Hf3RhAu2Al3 (P-62m, No. 189) by r²SCAN -> resistivity times mean free path along worst axis 49.6 ×10⁻¹⁶ Ω m²
Ba2Pd4Bi3As (P-4m2, No. 115) by r²SCAN+rVV10 -> interband ε2 (0.5 eV) 63, interband ε2 (0.75 eV) 38, interband ε2 (1 eV) 34, interband ε2 (1.25 eV) 20, interband ε2 (1.5 eV) 13, interband ε2 (2 eV) 7.6
SnO(SO4) (C2/c, No. 15) by GW (G0W0@r²SCAN) -> computed band gap 6.0 eV
La2MgPt3Sn4 (P-4m2, No. 115) by r²SCAN -> mean Bader charge (La) 1.60 e, mean Bader charge (Mg) 1.53 e, mean Bader charge (Pt) -1.52 e, mean Bader charge (Sn) -0.04 e
Zr12Co6Bi (Im-3, No. 204) by r²SCAN -> volume 20 Å³/atom
Mn2Sn (P63/mmc) by r²SCAN -> elastic constant (C11) 127 GPa, elastic constant (C12) 73.9 GPa, elastic constant (C13) 18.4 GPa, elastic constant (C33) 148 GPa, elastic constant (C44) 21.1 GPa
niobium(III) nitride (I41md, No. 109) by r²SCAN shifted to the HSE06 gap -> refractive index at long wavelengths 4.43, electronic permittivity 19.6, refractive index at 589 nm 5.87, birefringence at long wavelengths 0.216, birefringence at 589 nm 0.319, onset of direct absorption at 1 per μm 1.20 eV
MnAu3Zn (P21/m, No. 11) by r²SCAN -> plasma frequency 5.69 eV, rms Fermi velocity 8.60 ×10⁵ m/s, resistivity times mean free path 13.6 ×10⁻¹⁶ Ω m², lowest plasma frequency 3.99 eV, highest plasma frequency 6.40 eV, resistivity times mean free path along best axis 10.8 ×10⁻¹⁶ Ω m²
Pd3Au2Bi (Cmmm, No. 65) by r²SCAN -> electrons per atom (filled shells, Bi 6p) 3.0, band centre from the Fermi level (filled shells, Bi 6p) -4.52 eV
CoTi2Se4 (C2/m, No. 12) by r²SCAN -> elastic constant (C11) 121 GPa, elastic constant (C12) 38.7 GPa, elastic constant (C13) 41.2 GPa, elastic constant (C22) 143 GPa, elastic constant (C23) 44.0 GPa, elastic constant (C33) 129 GPa
MoO3Cl (P1, No. 1) by HSE06 -> computed band gap 1.8 eV
CaTi2O4 (Pmmn) by r²SCAN+U shifted to the HSE06 gap -> refractive index at 589 nm (along a) 2.43, refractive index at 589 nm (along b) 2.06, refractive index at 589 nm (along c) 2.60
Cs2CeCl5 (Pnma) by r²SCAN+U -> energy of formation -2.5 eV/atom
Sr2MgNbO6 (Fm-3m, No. 225) by r²SCAN -> unscreened plasma energy of free electrons 2.02 eV, lowest plasmon 1.27 eV, width of clear window above plasmon 3.29 eV, sunlight absorbed by an opaque piece 80 %, daylight through a 10 nm film 98 %, mean interband ε2 from 800 to 2500 nm 2.1
Sc8Ru2Ga (Imm2, No. 44) by r²SCAN -> mean Bader basin volume (Sc) 13.6 Å³, mean Bader basin volume (Ru) 40.7 Å³, mean Bader basin volume (Ga) 36.4 Å³
RbMnAuCl6 (C2) by r²SCAN+U+rVV10 -> net moment 0.6 μB/atom